DFT results

SrLaAuIn (F-43m, #216), neutral In-site vacancy, 32-atom simulation cell by DFT (r2SCAN) → average displacement of first-nearest-neighbor atoms away from the defect site -0.020 Å, maximum host-atom displacement 0.160 Å
Ti2Pd2Au2InAl (P-4m2), neutral Au-on-Ti antisite (8-fold site), 32-atom cell by DFT (r2SCAN) → average displacement of first-nearest-neighbor atoms away from the defect site 0.127 Å, maximum host-atom displacement 0.155 Å
ZnCrPO5 (P-1), neutral O vacancy (site 1 of 3), 32-atom cell by DFT (r2SCAN) → average displacement of first-nearest-neighbor atoms away from the defect site -0.134 Å, maximum host-atom displacement 0.307 Å
ZnGa3Al12 (P4/mmm), neutral Ga vacancy (site 2 of 2), 32-atom cell by DFT (r2SCAN) → average displacement of first-nearest-neighbor atoms away from the defect site -0.066 Å, maximum host-atom displacement 0.121 Å